Calculated properties

[DFT-r2SCAN] magnesium- and titanium-codoped wurtzite AlN, with 25% and 25% of cation sites occupied, respectively, fully relaxed Al24Mg12Ti12N48 supercell, one special quasi-random structure (remark: the same calculation in HSE06 missed its lab check): theoretical band gap (counting any defect levels) = 1.66 eV
[ωB97M-V//ωB97X-D3(BJ)] gas-phase dissociation RuCpMe(CO) → RuMe(CO) + Cp (remark: not checked against measurements): bond dissociation energy (BDE) at 0 K = 3.77 eV
[DFT-r2SCAN] amorphous InGaZnO4, O atom (bonded to 3 In and 1 Ga; 2.25 Å from the defect) at an O vacancy holding two H (charge +2; as one H on metal and a hydroxyl; the missing O was bonded to 2 Ga and 1 Zn; nearest metals Ga at 2.0 Å, Zn at 2.1 Å, Ga at 2.5 Å, Ga at 3.1 Å and In at 3.4 Å) (remark: not checked against measurements; a learned potential made the glass; without the cell's charged background, about 0.2 eV higher per unit of positive charge; with the core hole its sign may differ): initial-state oxygen 1s core-electron binding energy minus its mean value in the film without defects = 0.28 eV, initial-state O 1s core-level shift (CLS) from the same atom's binding energy in the pristine structure = 0.21 eV
[HSE06 on r²SCAN+rVV10 geometries] vacuum-separated HfO2 (011) slab containing 8 cation planes and constructed from the non-centrosymmetric orthorhombic structure (space group Pca2_1), polar axis c, in-plane lattice relaxed, with areas as cut, with 1 × (OH⁻ added on the positive face and H⁺ added on the negative face) per 37 Å² cell (remark: not checked against measurements; rough, as the bare film leaves this phase): reaction energy ΔE per +/− charge pair deposited on the surfaces of the adsorbate-free slab, with H2O as reactant (negative if downhill) = 0.625 eV
[ωB97M-V//ωB97X-D3(BJ)] gas-phase EI fragmentation pathway YCl3(CO) + e⁻ → [YCl3]⁺ + CO + 2e⁻ (remark: not checked against measurements): thermochemical threshold at 0 K = 11.19 eV
[PBE0-D3(BJ)/SMD//B3LYP-D4 with no outer waters] aqueous complexation reaction [Pb(H2O)6]2+ + NH3 = [Pb(NH3)(H2O)5]2+ + H2O (remark: the same calculation in ωB97M-V/SMD missed its lab check; the method's mean absolute error on like measurements is 8.8 log units): log10 of the association constant at 25 °C = 4.4
[r²SCAN-D4//rev-vdW-DF2] sublimation Mg2(dmamp)2(acac)2(s) → Mg2(dmamp)2(acac)2(g), P-1 phase, molecular solid, 1 formula unit in each primitive cell (remark: the same calculation in rev-vdW-DF2 missed its lab check on differences between like compounds): static sublimation energy without vibrational contributions = 133.4 kJ mol⁻¹, molar enthalpy of sublimation at T = 298 K = 128.4 kJ mol⁻¹, D4 dispersion contribution to the static sublimation energy = 94.9 kJ mol⁻¹
[r²SCAN+rVV10] amorphous Si36N22C28H54 (SiCN:H, [H] = 39 at.%), reaction Si-N + NH3 → Si-NH2 + H-N of one molecule with one Si-N bond, at one 1.79 Å bond picked for a low product, with the attacked Si bonded to 4 N, and the leaving N to 3 Si at angles of 112° and 127° to the bond, before the molecule comes (remark: the glass is a bond-switching model): partial charge of the attacked silicon from Bader analysis = 3.08 e, net Bader charge on the departing N = -2.32 e
[B3LYP-D4/C-PCM] first intermediate in the aqueous cleavage of the Si-N bond of Si(OH)3-NHSiH3 (a cluster model of silicon nitride) by F⁻, 3 further explicit waters, etchant at 1 mol/L, associative path; at this point: adduct: length of the Si–N bond to the leaving group = 1.737 Å, new-bond length d(Si–F) = 1.760 Å, angle θ between the newly formed bond and the bond to the leaving group (LG) = 90 degrees
[PBEsol on rescaled r²SCAN geometries] niobium [Im-3m, No. 229], suspended (110)-oriented film, 0.23 nm in thickness,, 1 monolayer: density of states at the Fermi level = 1.75 states/(eV atom)
[ωB97M-V//ωB97X-D3(BJ)] gaseous RhMeCl2⁻, anion of: dichloro(methyl)rhodium: spin degeneracy of the electronic ground state = 2
[ωB97M-V//ωB97X-D3(BJ)] unimolecular decomposition of GeO⁻ to Ge and O⁻ in vacuum (remark: not checked against measurements; an atom's spin-orbit lowering may be too small): D(0 K) = 5.36 eV